r²SCAN shifted to the HSE06 gap predicts that rubidium protactinium vanadium oxide (RbPaV2O7) [P4/mmm, #123] has a theoretical absorption onset energy minus bandgap of 0.32 eV, an E_onset (direct absorption, α = 10/μm) of 2.63 eV, an α at 589 nm (direct transitions only) of 0.00 per μm and an ideal solar cell efficiency for a 0.5 μm thick absorber with direct absorption only of 12.3 %.
r²SCAN gives zirconium cobalt silicide (ZrCoSi) [Cmcm, #63] an E_form of -0.8 eV/atom.
r²SCAN gives Ti5Co4Rh [P4/mmm] a principal EFG component Vzz at the Rh site of -2.87 ×10²¹ V/m² and a rhodium electric field gradient (EFG) asymmetry parameter of 0.00.
r²SCAN gives cesium potassium lead oxide (CsKPbO3) [Cmcm, #63] a mean atomic volume of 21 A^3/atom.
r²SCAN predicts that ytterbium osmium silicide (YbOs2Si2) [I4/mmm, #139] has a maximum ρλ over the transport axes of 24.4 ×10⁻¹⁶ Ω m².
HSE predicts that N2O4 [P-1] has a theoretical E_gap of 4.0 eV.
r²SCAN+rVV10 gives rubidium potassium tantalum selenide (RbK2TaSe4) [I-42m, #121] an ab-plane hole mass of 1.3 mₑ and an effective hole mass along the crystallographic c axis of 1.3 mₑ.
r²SCAN gives the 121Sb Mössbauer spectrum of silver zinc antimonide (AgZnSb) [C2/m, #12] a Sb Mössbauer shift δ (w.r.t. InSb) of 0.09 mm/s, a nuclear quadrupole coupling constant of antimony of 4.53 mm/s, a principal EFG component Vzz at the Sb site of -10.3 ×10²¹ V/m² and an antimony electric field gradient (EFG) asymmetry parameter of 0.12.
r²SCAN predicts that Ti8CrBi2 [Immm] has a mean atomic volume of 18 A^3/atom.
r²SCAN+rVV10 shifted to the HSE06 gap predicts that In(O2)F4 [C2/m, #12] has a n∞ of 1.93, a high-frequency dielectric constant of 3.74, an index of refraction n for 589 nm light of 2.21, a birefringence Δn at long wavelengths of 0.728, a Δn(589 nm) of 1.167 and an E_onset (direct absorption, α = 1/μm) of 2.50 eV.
r²SCAN gives intermetallic MgFe5Rh6 [Immm, #71] a D(EF) of 0.53 per eV per atom.
r²SCAN+rVV10 gives hafnium zirconium selenide (HfZr3Se8) [R-3m, #166] an energy above hull (E_hull) of 10 meV per atom, a cohesion energy of 5.41 eV/atom, a crystal density of 5.72 g/cc and a formation energy with SOC of -1.553 eV/atom.